Simulation summary

Within DFT-r2SCAN, Ba3ZnTiWO9 (P6_3mc, #186) is found to have a hydrostatic bulk modulus of 123 GPa. V5GaSn2 (I4/mcm, #140) was studied in DFT-r2SCAN, where its field gradient Vzz (Ga) equals 3.21 ×10²¹ V/m², its field gradient's asymmetry (Ga) equals 0.14, its quadrupole coupling size (Ga) equals 13.3 MHz, its highest NQR line (Ga) equals 6.66 MHz, its field gradient Vzz (Sn) equals 10.6 ×10²¹ V/m² and its field gradient's asymmetry (Sn) equals 0.23. PbBr3 (C2/m, #12) was studied in r²SCAN+rVV10, where its electron mass (at 8° from [10−1]) equals 0.84 m_e, its electron mass (along b) equals 2.8 m_e and its electron mass (at 6° from [101]) equals 39 m_e. Tl6MgI2Br6 (Fm-3m) was studied in r²SCAN+rVV10, where its mean Bader charge (Tl) equals 0.65 e, its mean Bader charge (Mg) equals 1.72 e, its mean Bader charge (I) equals -0.54 e and its mean Bader charge (Br) equals -0.75 e. TbFeGe2 (P21/m) was studied in DFT-r2SCAN, where its mean Bader basin volume (Tb) equals 17.7 Å³, its mean Bader basin volume (Fe) equals 13.6 Å³ and its mean Bader basin volume (Ge) equals 20.9 Å³. γ-BaP2O6 was studied in DFT-r2SCAN, where its mean electron mass equals 0.51 m_e. Y2MgHfN (P4/mmm, #123) was studied in DFT-r2SCAN, where its electrons per atom (filled shells, Y 4d) equals 2.2, its band centre from the Fermi level (filled shells, Y 4d) equals -1.59 eV, its electrons per atom (filled shells, Hf 5d) equals 2.8, its band centre from the Fermi level (filled shells, Hf 5d) equals -1.85 eV, its electrons per atom (filled shells, N 2p) equals 4.1 and its band centre from the Fermi level (filled shells, N 2p) equals -4.24 eV. ScHfAl2 (Cmmm, #65) was studied in DFT-r2SCAN (remark: metallic, and in good metals electrons carry most of the heat), where its bulk over shear modulus equals 1.56, its longitudinal sound speed equals 5.47 km/s, its transverse sound speed equals 3.22 km/s, its mean sound speed equals 3.57 km/s, its Debye temperature equals 399 K and its minimum lattice thermal conductivity equals 0.93 W/(m K).